PdRh2CaB2 [#65] / r²SCAN / net moment: 0.0 μB/atom
LaNa3OBr4 [#129] / r²SCAN / net moment: 0.0 μB/atom
bismuth oxide iodate (BiO(IO3)) [#4] / r²SCAN / net moment: 0.0 μB/atom
ZrLi2TeO6 [#148] / r²SCAN / net moment: 0.0 μB/atom
RuNaAs [#129] / r²SCAN / net moment: 0.0 μB/atom
MgBaSi [#62] / r²SCAN+rVV10 / net moment: 0.0 μB/atom
Ga3BeOs2Ti3 [#189] / r²SCAN / net moment: 0.0 μB/atom
Hf6SbTe [C2] / r²SCAN / net moment: 0.0 μB/atom